According to r²SCAN, Ba2Cu6P3 (P-62m) has an electric field gradient Vzz at Ba of 1.97 ×10²¹ V/m², a ηQ(Ba) of 0.00, an absolute value of the nuclear quadrupole coupling constant of barium of 11.2 MHz, a highest Ba NQR frequency of 5.61 MHz, an electric field gradient Vzz at P of 0.72 ×10²¹ V/m² and a ηQ(P) of 0.05.
According to r²SCAN, tetragonal Sc4IrAu3 (P4/mmm, #123) has a real part of the dielectric function at 633 nm of -3.7 and an imaginary relative permittivity (2nk) at 633 nm of 6.2.
At the r2SCAN+rVV10 level, monoclinic Tl2PrScTe4 (P2/m, #10) shows a nearest-neighbour Sc–Te distance of 2.98 angstrom, a nearest-neighbour Pr–Te distance of 3.16 angstrom and a nearest-neighbour Tl–Te distance of 3.35 angstrom.
At the r2SCAN+rVV10 shifted to the HSE06 gap level, orthorhombic Cs2CuNbS4 (Fddd, #70) shows a direct absorption onset at α = 1 μm⁻¹ of 3.39 eV, a calculated energy difference ΔE (absorption onset minus band gap) of 0.42 eV, a direct absorption onset at α = 10 μm⁻¹ of 3.47 eV, an α at 589 nm (direct transitions only) of 0.00 per μm and an ideal solar cell efficiency for a 0.5 μm thick absorber with direct absorption only of 1.5 %.
At the r²SCAN level, orthorhombic MgPa2O6 (Pnnm, #58) shows a nearest-neighbour Mg–O distance of 2.06 angstrom and a nearest-neighbour Pa–O distance of 2.16 angstrom.
At the r²SCAN level, triclinic Ta2Nb4W (P-1, #2) shows a K0 of 199 GPa.
According to r2SCAN+rVV10, hexagonal BaPdTe (P-6m2, #187) has a calculated minimum direct band gap with spin-orbit coupling of 0.27 eV.
At the r²SCAN level, tetragonal BaSrCa2Cu (P4/mmm, #123) shows a worst-axis ρ0λ of 29.4 ×10⁻¹⁶ Ω m² and a current spin polarization of 14 %.
At the r2SCAN+U level, MnSnTeO6 (P-31c) shows an electric field gradient Vzz at Te of 4.15 ×10²¹ V/m², a ηQ(Te) of 0.00, an electric field gradient Vzz at O of -10.9 ×10²¹ V/m², a ηQ(O) of 0.85, an absolute value of the nuclear quadrupole coupling constant of oxygen of 6.77 MHz and a highest O NQR frequency of 1.84 MHz.
According to r²SCAN, orthorhombic La2InN (Cmcm, #63) has a mean Bader charge on lanthanum atoms of 1.37 e, a mean Bader charge on indium atoms of -0.92 e and a mean Bader charge on nitrogen atoms of -1.83 e.
According to HSE06, Y3GeTe2 (C2/c) has a calculated energy gap including spin-orbit interaction of 0.00 eV.
According to r2SCAN+rVV10, trigonal CdTcCl6 (P-31m, #162) has a 4d-projected electron count per Cd site in the occupied bands of 10, a band center ε_4d − E_VBM of occupied Cd states of -7.23 eV, a 4d-projected electron count per Tc site in the occupied bands of 5.1, a band center ε_4d − E_VBM of occupied Tc states of -2.89 eV, a 3p-projected electron count per Cl site in the occupied bands of 5.4 and a band center ε_3p − E_VBM of occupied Cl states of -2.15 eV.